DFT results

crystal  system  theory  remark  vacuum level of the positively polarized surface relative to the negatively polarized surface [eV]
freestanding Hf0.5Zr0.5O2 membrane with (101) faces and 8 cation layers, derived from the polar oIII polymorph (Pca2_1)  polar axis c, Hf and Zr in alternate planes, at +1.5% biaxial strain, with 1 × (OH⁻ added on the positive face and H⁺ added on the negative face) per 38 Å² cell  LDA on r²SCAN+rVV10 geometries  not checked against measurements; sensitive to the arrangement of H  1.29